First-principles data

Crystal & Space group & Case & Method & Remark & Result \\
\hline
CuBC4N4 & P-43m & Re dopant on a Cu site (Re(Cu)), 1 out of 4 & r2SCAN & - & net spin magnetic moment per cell 2 μ_B \\
BaMgCu2 & P63/mmc & Mn dopant on a Cu site (Mn(Cu)), 1 out of 16 & N12 & doubtful & net spin magnetic moment per cell 3.592 μ_B \\
Mn2CoO6 & - & neutral Co-on-Mn antisite (Co(Mn)) in a sheet, 27-atom simulation cell & r²SCAN+rVV10 & not the ground state & net spin magnetic moment per cell 19 μ_B; highest spin moment of any atom 2.683 μ_B \\
SrGeSe3 & C2/m & neutral Sr vacancy (V(Sr)), 30-atom simulation cell & AM05 & doubtful: the moment doesn't fit the electron count, so bands are partly filled on this k-mesh & net spin magnetic moment per cell 1.664 μ_B; highest spin moment of any atom 0.166 μ_B \\
wurtzite ZnS & P63mc & B substituting for Zn, 1 in 18 & HSE06 & doubtful & net spin magnetic moment per cell 1 μ_B \\
ZnO2 & Pa-3 & Fe dopant on a Zn site (Fe(Zn)), with 6.25% iron & AK13 & doubtful: the run may have ended in a false, metastable or unconverged electronic or spin state & net spin magnetic moment per cell 2 μ_B; highest spin moment of any atom 2.081 μ_B \\
M-type GdTaO4 & - & Zn dopant on a Ta site (Zn(Ta)), 1 out of 8 & PBEsol & - & net spin magnetic moment per cell 53 μ_B; highest spin moment of any atom 6.855 μ_B \\
In5P4As & I-4 & neutral In vacancy (next to 1 As and 3 P), 30-atom cell & r2SCAN & doubtful: the moment doesn't fit the electron count, so bands are partly filled on this k-mesh & net spin magnetic moment per cell 2.25 μ_B; highest spin moment of any atom 0.309 μ_B \\
Mg2CdZn4O7 & R3m & neutral Zn vacancy (V(Zn)) (site 3 of 4), 42-atom simulation cell & PBEsol & doubtful: the moment doesn't fit the electron count, so bands are partly filled on this k-mesh & net spin magnetic moment per cell 1.75 μ_B; highest spin moment of any atom 0.316 μ_B \\
TlMnAsI6 & P312 & neutral Mn interstitial (Mn(i)), 27-atom simulation cell & r2SCAN & - & net spin magnetic moment per cell 20 μ_B; highest spin moment of any atom 4.613 μ_B \\
AgH3NBr & P21/m & C substituting for N, 1 in 12 & optB88-vdW & - & net spin magnetic moment per cell 1 μ_B; highest spin moment of any atom 0.249 μ_B \\
Sc3In2Al3N8 & P3m1 & neutral In vacancy (V(In)) (site 2 of 2), 48-atom simulation cell & r2SCAN & - & net spin magnetic moment per cell 3 μ_B; highest spin moment of any atom 0.738 μ_B \\
In3GaAl3P7 & Cm & neutral P vacancy (site 3 of 7), 42-atom cell & r2SCAN & doubtful & net spin magnetic moment per cell 1 μ_B \\
CsKPdH4 & I-4m2 & neutral H interstitial (H(i)), 56-atom simulation cell & EV93 & - & net spin magnetic moment per cell 1 μ_B; highest spin moment of any atom 0.350 μ_B \\
ilmenite NiTiO3 & R-3 & Y dopant on a Ti site (Y(Ti)), 1 out of 8 & rMS-RPBEl & not the ground state & net spin magnetic moment per cell 15 μ_B; highest spin moment of any atom 1.611 μ_B \\
spinel CdIn2O4 & Fd-3m & Mg dopant on an In site (Mg(In)), with 6.25% magnesium & HLE17 & - & net spin magnetic moment per cell 1 μ_B; highest spin moment of any atom 0.091 μ_B \\
tetragonal LaVO4 & - & Pt dopant on a vanadium site (Pt(V)), with 25% platinum & LDA & - & net spin magnetic moment per cell 1 μ_B; highest spin moment of any atom 0.264 μ_B \\
In3Ga5Sb8 & P3m1 & neutral In vacancy (V(In)) (site 3 of 3), 48-atom simulation cell & LDA & doubtful: the moment doesn't fit the electron count, so bands are partly filled on this k-mesh & net spin magnetic moment per cell 0.534 μ_B; highest spin moment of any atom 0.186 μ_B \\
Na2FeSe2 & Ibam & Ga dopant on a Fe site (Ga(Fe)), 1 out of 6 & r2SCAN & not the ground state & net spin magnetic moment per cell 19 μ_B; highest spin moment of any atom 3.377 μ_B \\
Cs2PdS2 & Immm & P dopant on a S site (P(S)), 1 out of 14 & PBEsol & - & net spin magnetic moment per cell 1 μ_B; highest spin moment of any atom 0.279 μ_B \\
Zr2TiSiO8 & Cmm2 & neutral Ti vacancy (V(Ti)), 48-atom simulation cell & r²SCAN+D3(BJ) & - & net spin magnetic moment per cell 4 μ_B; highest spin moment of any atom 0.678 μ_B \\
Mg2Sn3ZnO6 & Pm & neutral Mg vacancy (site 1 of 2), 24-atom cell & optPBE-vdW & doubtful & net spin magnetic moment per cell 0.369 μ_B; highest spin moment of any atom 0.031 μ_B \\
Pb7Bi4Se13 & P-1 & neutral Se-on-Bi antisite (site 1 of 2), 48-atom cell & HSE06 & doubtful & net spin magnetic moment per cell 0.000 μ_B; highest spin moment of any atom 0.000 μ_B \\
CsScCdBr6 & P312 & neutral Br vacancy (V(Br)), 27-atom simulation cell & SCAN+rVV10 & - & net spin magnetic moment per cell 1 μ_B; highest spin moment of any atom 0.482 μ_B \\